Relaxed structures from a DFT study of these cases:
- an As vacancy with added F near the interface of Al2O3 on Ga-terminated GaAs(001)
- an As vacancy near the interface of Al2O3 on Ga-terminated GaAs(001)

They can include metastable forms and reference structures, such as a clean host or a free molecule. Learned potentials proposed many of the starting structures, and made any amorphous part.

A periodic cell (Al56As47FGa56H2O95, charge -1, net moment 1 μB), relaxed in HSE06:
257
Lattice="11.3358 0 0 0 11.3358 0 -0.0466 0.1965 31.2178" pbc="T T T"
Ga 8.648 8.703 0.14
O 1.731 4.1 0.21
Ga 2.559 8.834 0.214
Ga 8.146 2.747 0.251
Ga 5.781 5.506 0.316
Ga 0.112 11.263 0.305
Ga 5.242 0.478 0.461
Ga 2.84 2.91 0.954
As 9.786 4.305 1.38
As 1.231 7.169 1.464
As 7.037 7.279 1.477
As 4.072 10.071 1.695
As 9.86 10.069 1.732
As 1.304 1.353 1.906
As 6.926 1.472 1.864
As 4.337 4.454 1.947
Ga 8.422 5.751 2.917
Ga 11.18 2.977 2.996
Ga 2.654 5.853 3.037
Ga 5.57 8.614 3
Ga 11.254 8.542 3.052
Ga 8.401 0.051 3.196
Ga 2.742 0.022 3.294
Ga 5.657 2.974 3.333
As 9.799 7.138 4.448
As 9.793 1.578 4.506
As 1.277 4.367 4.453
As 4.112 7.245 4.462
As 6.939 9.973 4.534
As 4.149 1.523 4.615
As 7.087 4.449 4.569
As 1.271 9.94 4.583
Ga 11.195 0.11 5.921
Ga 2.674 2.957 5.949
Ga 5.534 5.817 5.902
Ga 11.209 5.76 5.922
Ga 8.381 8.548 5.918
Ga 5.552 0.084 6.003
Ga 8.417 2.966 5.988
Ga 2.725 8.591 5.99
As 4.123 4.385 7.323
As 9.778 10.013 7.323
As 1.26 1.52 7.363
As 6.976 1.533 7.367
As 9.812 4.372 7.401
As 1.28 7.177 7.366
As 6.937 7.193 7.37
As 4.099 10.03 7.413
Ga 2.644 0.101 8.833
Ga 8.383 0.093 8.775
Ga 5.518 2.947 8.762
Ga 11.186 2.92 8.817
Ga 2.713 5.779 8.778
Ga 8.351 5.774 8.806
Ga 5.534 8.619 8.814
Ga 11.193 8.618 8.786
As 4.102 1.531 10.18
As 9.764 1.491 10.237
As 6.93 4.342 10.207
As 1.287 4.358 10.164
As 4.089 7.219 10.213
As 9.76 7.221 10.206
As 6.97 10.039 10.196
As 1.197 10.037 10.28
Ga 5.545 0.125 11.595
Ga 2.658 2.93 11.589
Ga 8.309 2.882 11.65
Ga 5.52 5.797 11.61
Ga 11.212 5.786 11.572
Ga 2.661 8.619 11.677
Ga 8.37 8.65 11.673
Ga 11.078 0.085 11.789
As 9.822 4.318 12.942
As 4.035 4.399 12.957
As 6.917 7.236 13.024
As 4.154 10.054 13.007
As 1.286 1.534 13.059
As 6.874 1.506 13.104
As 1.209 7.185 13.069
As 9.562 10.074 13.283
Ga 8.418 5.774 14.265
Ga 2.817 0.179 14.439
Ga 5.374 2.978 14.386
Ga 11.188 2.956 14.466
Ga 2.675 5.751 14.457
Ga 5.522 8.665 14.545
Ga 11.175 8.668 14.514
Ga 7.861 11.361 14.913
As 6.945 4.415 15.579
As 9.791 1.447 15.807
As 9.811 7.038 15.847
As 1.522 9.971 15.774
As 1.317 4.287 15.945
As 3.998 7.2 15.871
As 4.115 1.607 15.993
Ga 8.258 2.936 16.916
Ga 0.17 0.183 17.007
Ga 6.102 0.365 16.973
Ga 5.614 5.816 17.036
Ga 0.179 5.96 17.341
Ga 8.329 7.884 17.533
Ga 2.387 2.701 17.586
Ga 2.695 8.548 17.625
F 7.933 9.64 17.624
O 7.013 1.829 17.908
O 0.968 7.644 17.909
O 6.711 7.087 17.961
H 5.013 4.753 18.062
O 1.292 1.221 18.191
O 8.754 3.72 18.489
O 11.238 10.354 18.473
O 5.069 11.083 18.453
O 4.37 8.294 18.623
O -0.027 5.052 18.943
Al 11.201 8.648 18.862
O 2.831 3.884 18.972
O 9.609 7.801 18.974
O 2.443 9.994 19.136
Al 7.612 2.447 19.508
Al 5.878 7.57 19.529
Al 1.199 11.26 19.529
Al 10.087 3.871 19.705
Al 4.138 9.691 19.696
Al 5.35 0.744 19.833
Al 4.436 4.036 20.007
O 6.454 3.777 20.096
Al 1.44 4.717 20.124
O 4.984 6.035 20.231
O 7.014 0.728 20.288
O 9.191 2.314 20.331
O 1.934 6.567 20.291
O 0.391 3.147 20.384
O 7.403 6.887 20.414
O 6.137 9.24 20.446
O 4.439 2.17 20.463
Al 8.946 7.641 20.635
O 0.116 8.616 20.637
Al 7.288 5.182 20.823
O 10.975 11.289 20.796
O 9.106 4.915 20.895
O 1.946 0.863 20.99
Al 3.525 6.684 21.014
O 4.414 11.007 20.976
O 3.883 8.434 21.126
O 8.813 9.346 21.096
O 3.151 4.606 21.249
Al 7.394 10.48 21.164
Al 9.792 1.117 21.356
Al 0.647 7.058 21.426
Al 3.561 1.097 21.624
Al 10.474 9.797 21.586
Al 0.963 2.162 21.684
O 0.373 5.285 21.678
O 9.963 7.135 22.078
O 8.618 0.226 22.22
Al 5.106 9.215 22.189
Al 10.06 5.253 22.412
O 6.804 5.196 22.538
O 10.813 1.821 22.64
O 2.137 2.799 22.846
O 6.523 10.301 22.813
O 3.581 6.555 22.886
Al 2.986 4.475 23.009
O 1.103 7.673 23.036
O 6.087 7.847 23.032
O 6.713 2.111 23.249
O 4.039 0.843 23.32
O 9.066 3.852 23.338
Al 5.417 6.163 23.307
O 10.786 9.684 23.332
Al 7.275 3.788 23.515
O 3.776 9.411 23.539
O 4.644 4.381 23.595
Al 7.694 0.341 23.733
Al 10.71 7.621 23.824
Al 2.704 7.926 23.775
Al 9.879 2.446 24.003
O 10.673 5.827 24.046
Al 7.168 8.863 24.076
Al 5.348 1.608 24.219
O 1.538 0.69 24.255
Al 3.115 10.909 24.36
Al 0.424 10.674 24.46
Al 1.558 2.596 24.594
O 2.056 4.469 24.566
O 8.27 10.192 24.569
O 8.806 7.813 24.684
O 8.783 1.392 24.834
O 11.18 3.082 24.978
O 1.817 9.689 24.965
O 5.311 6.28 25.062
O 6.439 0.499 25.178
O 6.822 4.203 25.155
Al 5.009 4.45 25.375
Al 10.893 4.8 25.409
O 4.666 2.638 25.453
O 2.374 7.197 25.467
Al 9.523 9.386 25.48
O 11.062 8.185 25.562
O 6.13 8.956 25.604
O 10.651 10.782 25.815
O 4.014 11.407 25.849
Al 2.268 5.476 26.014
Al 1.376 8.483 26.194
O 9.406 5.13 26.333
Al 5.862 7.334 26.318
Al 5.657 10.531 26.329
Al 7.801 1.155 26.395
O 2.035 2.298 26.357
Al 8.971 7.109 26.486
Al 3.707 1.721 26.55
O 3.78 4.865 26.635
Al 7.61 4.574 26.707
O 0.648 5.238 26.741
O 7.35 6.51 26.8
O 7.928 2.782 27.03
O 8.907 8.925 27.079
Al 10.541 11.087 27.542
O 4.628 7.249 27.572
O 6.679 11.499 27.585
Al 0.863 2.308 27.746
O 2.09 9.039 27.729
O 9.075 0.682 27.786
O 6.061 4.536 27.793
O 4.817 9.858 27.801
O 0.695 0.567 28.013
O 10.675 3.166 27.983
O 9.944 6.923 27.984
Al 10.399 5.182 28.085
O 4.348 1.678 28.169
Al 4.517 5.549 28.242
Al 9.015 2.66 28.417
Al 3.744 8.555 28.363
O 11.012 9.712 28.514
O 8.626 4.518 28.738
Al 9.664 8.555 28.749
Al 4.837 11.327 28.732
Al 1.426 10.368 28.903
O 1.867 2.854 29.085
O 3.033 5.401 29.084
Al 7.692 11.462 29.19
Al 6.952 4.87 29.28
O 3.028 11.304 29.258
Al 3.138 1.729 29.49
O 0.094 5.357 29.568
O 5.682 6.039 29.722
O 8.412 9.848 29.693
Al 1.714 4.592 29.757
O 8.284 1.852 29.862
O 3.495 8.506 30.038
O 6.001 11.461 30.056
H 10.748 0.966 30.386
O 9.771 7.732 30.454
O 1.177 10.173 30.689
O 6.895 4.234 30.911
O 3.919 1.979 31.023
Ga 10.847 6.263 31.125

A periodic cell (Al56As48Ga56H2O95), relaxed in r2SCAN:
257
Lattice="11.3358 0 0 0 11.3358 0 -0.0466 0.1965 31.2178" pbc="T T T"
Ga 8.639 8.695 0.165
Ga 2.578 8.824 0.23
Ga 8.146 2.74 0.295
O 1.739 4.104 0.254
Ga 0.109 11.245 0.318
Ga 5.767 5.503 0.365
Ga 5.247 0.465 0.479
Ga 2.841 2.888 0.97
As 9.795 4.288 1.401
As 1.246 7.155 1.483
As 7.037 7.261 1.513
As 9.862 10.048 1.747
As 4.081 10.05 1.715
As 1.303 1.329 1.912
As 6.929 1.441 1.89
As 4.332 4.418 1.976
Ga 8.415 5.713 2.93
Ga 11.174 2.939 3.002
Ga 2.643 5.809 3.043
Ga 5.562 8.579 3.017
Ga 11.245 8.509 3.056
Ga 8.396 11.345 3.206
Ga 5.648 2.928 3.347
Ga 2.727 11.321 3.294
As 9.787 1.528 4.516
As 1.268 4.317 4.464
As 9.793 7.095 4.457
As 4.102 7.192 4.472
As 6.939 9.923 4.547
As 4.136 1.47 4.624
As 7.075 4.401 4.582
As 1.258 9.898 4.587
Ga 11.176 0.049 5.923
Ga 2.656 2.894 5.947
Ga 11.187 5.698 5.912
Ga 5.51 5.75 5.904
Ga 8.364 8.482 5.921
Ga 8.395 2.901 5.981
Ga 2.698 8.526 5.973
Ga 5.535 11.352 5.991
As 4.098 4.311 7.334
As 9.759 9.943 7.33
As 1.248 1.446 7.367
As 6.944 1.466 7.359
As 9.794 4.298 7.39
As 1.258 7.108 7.357
As 6.916 7.115 7.376
As 4.09 9.94 7.393
Ga 8.335 11.349 8.747
Ga 11.158 2.843 8.795
Ga 5.481 2.853 8.76
Ga 2.669 5.698 8.763
Ga 8.322 5.674 8.785
Ga 5.486 8.513 8.804
Ga 11.168 8.529 8.769
Ga 2.648 11.342 8.791
As 4.068 1.421 10.187
As 9.718 1.41 10.197
As 6.899 4.239 10.203
As 1.244 4.281 10.158
As 4.054 7.095 10.226
As 9.728 7.115 10.182
As 1.229 9.924 10.236
As 6.904 9.958 10.17
Ga 2.605 2.829 11.552
Ga 8.276 2.785 11.634
Ga 5.461 5.639 11.613
Ga 11.156 5.684 11.57
Ga 8.278 8.521 11.578
Ga 5.489 11.336 11.611
Ga 11.106 11.332 11.635
Ga 2.633 8.494 11.681
As 1.151 1.492 12.994
As 4.035 4.164 12.983
As 9.741 4.236 12.954
As 6.867 7.099 12.987
As 9.658 9.9 13.043
As 6.855 1.381 13.115
As 1.187 7.037 13.08
As 4.103 9.927 13.054
Ga 2.642 0.115 14.308
Ga 8.321 5.649 14.296
Ga 2.61 5.502 14.406
Ga 5.355 2.767 14.508
Ga 11.075 2.886 14.492
Ga 5.463 8.423 14.51
Ga 11.032 8.465 14.458
Ga 8.246 11.253 14.535
As 1.215 10.005 15.608
As 6.789 4.398 15.674
As 3.922 6.954 15.81
As 9.626 1.442 15.895
As 9.649 6.936 15.893
As 3.897 1.382 15.988
As 1.215 4.212 15.973
As 6.925 9.753 16.046
Ga 8.02 2.916 17.049
Ga 2.429 8.461 17.04
Ga 4.88 10.659 17.003
Ga 0.042 0.213 17.056
Ga 5.543 5.832 17.253
Ga 0.077 5.943 17.333
Ga 8.105 7.991 17.484
Ga 2.32 2.696 17.648
O 0.843 7.676 17.811
O 3.956 9.17 17.826
O 1.19 1.249 18.204
O 6.736 2.077 18.216
H 5.05 4.683 18.223
O 6.482 7.24 18.168
O 8.808 3.704 18.511
O 11.029 10.47 18.499
O 4.727 11.264 18.72
Al 11.176 8.761 18.824
O 9.444 8.061 18.871
O 2.858 3.897 18.974
O -0.013 5.105 18.969
Al 5.683 1.173 19.365
O 2.067 9.987 19.479
Al 3.801 9.85 19.573
Al 1.091 11.4 19.647
Al 7.744 2.555 19.678
Al 10.172 3.871 19.732
Al 6.018 7.623 19.942
Al 4.545 4.041 20.095
Al 1.493 4.742 20.131
O 7.097 0.783 20.309
O 9.354 2.297 20.333
O 6.594 3.808 20.303
O 5.106 5.931 20.346
O 1.963 6.614 20.268
O 4.572 2.176 20.395
O 0.472 3.185 20.391
O 7.564 6.896 20.523
O 6.421 9.32 20.468
O 4.272 8.253 20.554
O 11.289 8.526 20.598
Al 9.061 7.785 20.652
O 11.054 11.321 20.903
O 2.043 1.023 20.971
O 9.206 4.855 20.955
Al 7.425 5.212 20.972
Al 3.57 6.607 20.967
O 4.281 10.721 21.108
O 8.898 9.442 21.231
Al 7.476 10.595 21.219
O 3.162 4.636 21.251
Al 0.665 7.061 21.435
Al 3.735 0.986 21.48
Al 9.883 1.164 21.46
Al 1.065 2.259 21.744
O 0.453 5.296 21.719
Al 10.563 9.815 21.658
Al 5.126 9.385 22.033
O 9.981 7.116 22.127
O 8.657 0.347 22.292
Al 10.13 5.26 22.473
O 10.897 1.908 22.698
O 6.908 5.296 22.661
O 3.601 6.694 22.804
O 6.54 10.41 22.839
O 2.136 2.921 22.938
O 6.075 7.943 22.933
Al 2.969 4.54 23.039
O 1.109 7.729 23.021
O 4.094 0.895 23.241
O 6.753 2.186 23.283
Al 5.44 6.258 23.288
O 9.117 3.886 23.415
O 3.753 9.427 23.384
O 10.842 9.744 23.385
Al 7.328 3.846 23.594
O 4.65 4.499 23.558
Al 7.721 0.418 23.789
Al 2.701 7.991 23.787
Al 10.715 7.629 23.871
Al 7.14 8.962 24.02
Al 9.937 2.482 24.078
O 10.752 5.841 24.098
Al 5.359 1.658 24.199
O 1.595 0.74 24.271
Al 3.165 10.955 24.271
Al 0.486 10.726 24.507
O 2.101 4.558 24.637
O 8.289 10.233 24.579
Al 1.602 2.664 24.656
O 8.872 7.843 24.694
O 8.824 1.439 24.901
O 1.888 9.709 24.949
O 5.311 6.365 25.041
O 11.225 3.12 25.065
O 6.463 0.579 25.21
O 6.801 4.238 25.215
Al 4.993 4.519 25.346
O 4.619 2.7 25.397
Al 10.931 4.838 25.484
O 2.418 7.244 25.482
Al 9.549 9.43 25.489
O 11.11 8.227 25.591
O 6.126 9.009 25.569
O 10.694 10.823 25.847
O 4.047 11.442 25.791
Al 2.306 5.542 26.088
Al 1.42 8.529 26.21
Al 5.876 7.392 26.315
Al 5.673 10.58 26.321
Al 7.821 1.208 26.448
O 2.065 2.338 26.403
O 9.421 5.159 26.38
Al 3.733 1.745 26.537
Al 8.986 7.15 26.506
Al 7.609 4.617 26.749
O 3.835 4.922 26.675
O 0.682 5.293 26.816
O 7.358 6.556 26.798
O 7.954 2.833 27.09
O 8.926 8.97 27.092
O 6.694 0.192 27.614
O 4.668 7.285 27.599
Al 10.565 11.122 27.575
O 9.094 0.71 27.831
Al 0.888 2.343 27.785
O 2.117 9.077 27.751
O 4.827 9.896 27.786
O 6.113 4.575 27.875
O 10.702 3.201 28.033
O 9.95 6.961 28.016
O 0.722 0.6 28.051
Al 10.417 5.224 28.143
O 4.378 1.698 28.158
Al 4.573 5.588 28.29
Al 3.774 8.589 28.378
Al 9.043 2.701 28.479
O 11.03 9.745 28.552
Al 4.876 11.352 28.737
O 8.681 4.556 28.839
Al 9.677 8.59 28.774
Al 1.452 10.397 28.928
O 1.901 2.887 29.121
O 3.086 5.426 29.141
Al 7.717 11.478 29.221
O 3.061 11.326 29.281
Al 7 4.909 29.359
Al 3.176 1.755 29.494
O 0.133 5.4 29.61
O 8.424 9.853 29.719
Al 1.75 4.622 29.799
O 5.726 6.093 29.783
O 8.296 1.867 29.907
O 3.532 8.52 30.058
O 6.02 11.466 30.081
H 10.739 0.94 30.406
O 9.779 7.739 30.489
O 1.2 10.173 30.715
O 3.947 1.985 31.042
O 6.886 4.228 30.972
Ga 10.854 6.277 31.16

A periodic cell (Al56As48FGa56H2O95, charge -1), relaxed in r2SCAN:
258
Lattice="11.3358 0 0 0 11.3358 0 -0.0466 0.1965 31.2178" pbc="T T T"
O 1.736 4.086 0.244
Ga 8.661 8.693 0.164
Ga 2.568 8.817 0.24
Ga 8.161 2.742 0.27
Ga 5.791 5.501 0.331
Ga 0.129 11.256 0.315
Ga 5.267 0.471 0.5
Ga 2.859 2.905 0.991
As 9.814 4.289 1.38
As 1.259 7.147 1.474
As 7.06 7.263 1.484
As 4.099 10.052 1.699
As 9.892 10.058 1.731
As 1.333 1.331 1.914
As 6.963 1.459 1.88
As 4.366 4.441 1.958
Ga 8.459 5.734 2.921
Ga 11.217 2.966 2.998
Ga 5.601 8.602 3.008
Ga 2.694 5.841 3.051
Ga 11.292 8.533 3.052
Ga 8.449 0.036 3.2
Ga 5.696 2.966 3.341
Ga 2.785 11.343 3.298
As 9.852 7.115 4.436
As 9.842 1.562 4.498
As 1.325 4.346 4.453
As 4.16 7.226 4.469
As 6.991 9.954 4.523
As 4.199 1.504 4.614
As 7.134 4.431 4.57
As 1.325 9.918 4.575
Ga 11.257 0.094 5.9
Ga 2.732 2.94 5.948
Ga 5.592 5.802 5.906
Ga 11.287 5.766 5.919
Ga 8.44 8.528 5.895
Ga 5.636 0.085 5.992
Ga 8.46 2.934 5.981
Ga 2.759 8.555 5.992
As 4.185 4.365 7.325
As 9.841 9.996 7.265
As 1.333 1.49 7.358
As 7.056 1.506 7.384
As 9.883 4.345 7.351
As 1.311 7.188 7.391
As 7.011 7.169 7.365
As 4.187 9.999 7.355
Ga 2.794 0.085 8.779
Ga 5.597 2.929 8.754
Ga 11.267 2.932 8.781
Ga 8.422 5.705 8.769
Ga 2.766 5.775 8.751
Ga 5.581 8.59 8.787
Ga 8.502 11.367 8.809
Ga 11.186 8.682 8.872
As 4.193 1.516 10.181
As 9.849 1.543 10.198
As 1.385 4.327 10.15
As 6.995 4.327 10.211
As 9.838 7.087 10.173
As 4.177 7.171 10.204
As 1.441 10.001 10.226
As 6.975 10.021 10.165
F 9.886 9.965 10.217
Ga 8.531 8.684 11.511
Ga 5.609 0.085 11.592
Ga 2.739 2.898 11.582
Ga 8.402 2.886 11.626
Ga 11.3 5.727 11.55
Ga 5.621 5.802 11.628
Ga 11.214 11.35 11.569
Ga 2.806 8.585 11.682
As 4.147 4.343 12.943
As 9.89 4.311 12.945
As 1.342 1.5 13.02
As 1.321 7.128 13.042
As 7.02 7.295 13.001
As 6.994 1.45 13.095
As 4.258 10.034 13.066
As 9.875 9.973 13.123
Ga 8.47 5.783 14.223
Ga 2.864 0.175 14.418
Ga 5.489 2.943 14.387
Ga 11.284 2.96 14.427
Ga 2.769 5.695 14.43
Ga 11.31 8.581 14.519
Ga 8.426 11.315 14.522
Ga 5.569 8.586 14.578
As 6.99 4.443 15.564
As 9.867 1.497 15.815
As 9.828 7.032 15.829
As 1.589 9.972 15.784
As 1.352 4.309 15.95
As 4.008 7.174 15.886
As 4.114 1.647 15.982
As 7.074 9.95 16.101
Ga 8.213 2.9 16.884
Ga 0.218 0.19 16.972
Ga 5.622 5.805 17.039
Ga 5.799 0.396 17.216
Ga 0.158 5.97 17.313
Ga 8.209 8.022 17.341
Ga 2.378 2.722 17.589
Ga 2.66 8.558 17.645
O 6.978 1.786 17.889
O 0.911 7.67 17.903
O 6.67 7.147 17.954
H 5.039 4.746 18.056
O 1.284 1.241 18.192
O 11.16 10.409 18.432
O 8.692 3.701 18.459
O 4.313 8.392 18.649
O 4.779 11.221 18.691
Al 11.117 8.7 18.805
O 11.25 5.085 18.927
O 9.437 8.005 18.864
O 2.817 3.884 19.002
O 2.305 9.983 19.229
Al 7.542 2.439 19.494
Al 5.824 7.622 19.531
Al 1.116 11.295 19.55
Al 10.024 3.878 19.673
Al 3.999 9.749 19.781
Al 5.212 0.782 20.1
O 6.387 3.78 20.09
Al 4.388 4.045 20.068
Al 1.385 4.748 20.112
O 4.932 6.067 20.225
O 6.922 0.752 20.318
O 9.129 2.31 20.312
O 1.887 6.595 20.279
O 0.335 3.169 20.351
O 7.348 6.916 20.404
O 6.078 9.303 20.447
Al 8.889 7.691 20.577
O -0.012 8.597 20.588
O 4.355 2.227 20.685
Al 7.232 5.205 20.805
O 10.9 11.287 20.776
O 9.047 4.915 20.863
O 1.859 0.886 21.007
Al 3.471 6.697 21.034
O 8.743 9.369 21.118
O 3.822 8.45 21.167
Al 7.337 10.502 21.201
O 4.286 11.012 21.187
O 3.095 4.656 21.27
Al 9.74 1.131 21.354
Al 0.584 7.074 21.406
Al 10.414 9.803 21.585
Al 0.902 2.212 21.668
O 0.319 5.292 21.657
Al 3.395 1.182 21.817
O 9.894 7.137 22.051
O 8.569 0.249 22.229
Al 5.022 9.284 22.234
Al 9.999 5.263 22.391
O 6.763 5.214 22.527
O 10.773 1.846 22.624
O 2.165 2.75 22.819
O 6.473 10.333 22.843
O 3.547 6.552 22.912
Al 2.981 4.489 23.027
O 1.057 7.686 23.017
O 6.035 7.878 23.031
O 6.678 2.116 23.26
O 9.027 3.857 23.316
Al 5.392 6.19 23.319
O 10.755 9.693 23.322
O 3.988 0.857 23.461
Al 7.236 3.801 23.506
O 4.631 4.371 23.618
O 3.729 9.411 23.606
Al 7.659 0.351 23.754
Al 10.652 7.622 23.822
Al 2.654 7.922 23.789
Al 9.845 2.458 24.004
O 10.64 5.827 24.027
Al 7.135 8.867 24.081
O 1.492 0.695 24.28
Al 5.338 1.628 24.273
Al 0.38 10.676 24.469
Al 3.081 10.898 24.46
Al 1.543 2.579 24.611
O 2.029 4.449 24.558
O 8.245 10.194 24.569
O 8.772 7.812 24.678
O 8.763 1.396 24.84
O 11.161 3.086 24.964
O 1.76 9.695 25.017
O 5.3 6.288 25.075
O 6.419 0.502 25.208
O 6.82 4.216 25.155
Al 5.009 4.457 25.406
Al 10.872 4.807 25.4
O 4.685 2.65 25.523
O 2.328 7.188 25.469
Al 9.479 9.386 25.503
O 11.018 8.172 25.569
O 6.111 8.961 25.62
O 10.607 10.781 25.822
O 3.984 11.396 25.943
Al 2.246 5.466 26.018
Al 1.332 8.466 26.229
O 9.391 5.13 26.328
Al 5.854 7.338 26.337
Al 7.794 1.15 26.418
O 2.032 2.31 26.373
Al 5.648 10.528 26.375
Al 8.961 7.1 26.497
Al 3.706 1.732 26.607
O 3.756 4.867 26.644
Al 7.606 4.57 26.714
O 0.627 5.237 26.738
O 7.338 6.507 26.815
O 7.922 2.782 27.038
O 8.871 8.912 27.094
O 4.613 7.236 27.581
Al 10.542 11.091 27.552
O 6.689 11.49 27.608
O 9.082 0.691 27.798
Al 0.863 2.302 27.77
O 6.048 4.527 27.792
O 2.087 9.017 27.752
O 4.828 9.839 27.851
O 0.705 0.556 28.013
O 10.674 3.163 27.987
O 9.946 6.919 27.99
Al 10.4 5.177 28.099
O 4.351 1.677 28.223
Al 4.507 5.541 28.261
Al 9.014 2.65 28.429
Al 3.743 8.536 28.39
O 11.008 9.698 28.503
O 8.623 4.516 28.739
Al 9.653 8.549 28.765
Al 4.82 11.31 28.783
Al 1.422 10.351 28.92
O 1.863 2.843 29.115
O 3.023 5.395 29.104
Al 7.689 11.454 29.221
Al 6.946 4.856 29.289
O 3.016 11.294 29.293
Al 3.134 1.723 29.54
O 0.097 5.346 29.579
O 5.677 6.03 29.729
O 8.423 9.84 29.705
Al 1.712 4.581 29.791
O 8.281 1.846 29.874
O 3.51 8.484 30.067
O 6.008 11.447 30.085
H 10.783 0.954 30.385
O 9.78 7.723 30.463
O 1.168 10.137 30.7
O 6.898 4.217 30.919
O 3.943 1.974 31.057
Ga 10.856 6.259 31.145
